Within optB88-vdW//rev-vdW-DF2, the H-elimination step cyclo[CH₂CH₂CH₂CH₂CH₂CH]* → cyclo[CH₂CH₂CH₂CH₂CHCH]* + H* on an Mo(110) slab (remark: the same calculation in rev-vdW-DF2 missed its lab check) is found to have an ETS − EIS, with the adsorbed reactant as initial state of 0.34 eV.